DFT results

BiSbSTe2 [R3m, #160] by LDA+SOC → calculated smallest direct gap 0.254 eV